Computed values

[MACE-MPA-0 (machine-learned potential)] Zr₂Ta₃Si₄ [P2₁/c, No. 14] (remark: without LO-TO splitting): highest phonon wavenumber at q = 0 (without LO–TO splitting) = 446 cm-1
[r²SCAN+rVV10] NbCoAl₅ [P4/mmm, No. 123], neutral Co vacancy (VCo), 28-atom supercell, elemental reference states: E_form = 1.9 eV
[r²SCAN+D3(BJ)-ATM] YSc₄In₃N₈ [Pm, No. 6], P on the N site (PN) (site 5 of 8), site fraction 1/16: energy of substitution = 2.5 eV
[r²SCAN] MgScGa [P31m, No. 157], neutral Mg vacancy (VMg), 27 atoms/cell: density of states N(E) averaged over approximately EF ± 0.4 eV = 0.436 states/eV per atom
[PBEsol+U] UO₃ [P2₁2₁2₁, No. 19], (100)-oriented surface, slab thickness = 13.0 Å: surface formation energy = 0.7 J/m2
[HSE06] BaPbF₆ [R3̄, No. 148], (112̄0)-oriented surface, slab thickness = 11.1 Å: electron affinity (EA) = 5.3 eV
[rev-vdW-DF2] La₃Pt₂Pd₂Ge₄ [Immm, No. 71], neutral La vacancy (VLa) (14-fold site), 33 atoms/cell: density of states N(E) averaged over approximately EF ± 0.4 eV = 0.634 states/eV per atom
[HISS] LaAuAs [P3m1, No. 156], (112̄0)-oriented surface, slab thickness = 8.8 Å: calculated VBM–CBM gap = 0.0 eV
[r²SCAN+D3(BJ)] Ga₈TeSe₅S₂ [P1, No. 1], neutral Te-on-Ga antisite defect (TeGa) (site 6 of 8), 32-atom supercell, elemental reference states: E_form = 2.9 eV
[PBEsol+DMFT] Ta₃FeCo₇Sn [R3m, No. 160]: calculated VBM–CBM gap = 0.0 eV
[PBEsol] Hf5Co2Sb [Fmmm], Mo substituting for Hf (3-fold site), 1 in 20 (remark: doubtful: it relaxed to a cell whose proportions differ from the given one's by over 8%): energy of substitution = 1.1 eV
[AM05] BaAlGe [P-6m2], neutral Al vacancy, 24-atom cell: density of states N(E) averaged over approximately EF ± 0.4 eV = 0.556 states/eV per atom
[DD-PBE0] Au₄Hf₂ZrSn₄ [I4̄2m, No. 121], neutral Sn vacancy (VSn) (site 2 of 2), 33 atoms/cell: calculated energy gap between occupied and unoccupied states = 0.107 eV
[MN15-L] RuPtO4 [I41md]: density of states N(E) averaged over approximately EF ± 0.4 eV = 0.403 states/eV per atom
[r²SCAN] Ti₂ZrMoTe₈, freestanding sheet: density of states N(E) averaged over approximately EF ± 0.4 eV = 0.336 states/eV per atom, spin polarization near the Fermi level = 17.22 %, largest single-site spin moment (m_max) = 1.937 μB
[HSE06] Ti₂NbC, (100)-oriented film, ≈10-Å-thick layer with the outermost Ti substituted by Cr, indices in the ordered crystal's lattice basis (remark: doubtful): work function Φ = 4.3 eV
[HSE06] Fe2Co3Pd3 [P3m1], (11-20) surface, 6.6 Å film: magnetic moment per atom = 1.7 Bohr magnetons per atom
[SOGGA] Rh₄Co [C2/m, No. 12], (001)-oriented surface, slab thickness = 11.2 Å: work function Φ = 4.9 eV
[PBEsol] rhombohedral KNbO3 [R3m]: calculated VBM–CBM gap = 2.1 eV
[rev-vdW-DF2] HfZrTaS₆ [Cm, No. 8], freestanding sheet, 2L: density of states N(E) averaged over approximately EF ± 0.2 eV = 0.327 states/eV per atom
[PBEsol] LaAg5Zn7 [C2], neutral Zn vacancy (next to 5 Ag, 2 La and 5 Zn), 26-atom cell: density of states N(E) averaged over approximately EF ± 0.4 eV = 0.444 states/eV per atom
[LDA] Mg₂MnI₆ [P3̄1m, No. 162], freestanding sheet, number of layers: 1: calculated VBM–CBM gap = 1.9 eV
[PBE0-1/3] Ca₂Sc₃InO₈ [Cm, No. 8]: mixing energy relative to CaSc₂O₄ and CaIn₂O₄ in the Cmcm structure = 7.264 meV atom⁻¹
[HSEsol] MgHfO₃ [R3̄, No. 148], (101̄1)-oriented surface, slab thickness = 4.4 Å (remark: doubtful: it includes the strain energy of another functional's geometry): surface formation energy = 1.0 J/m2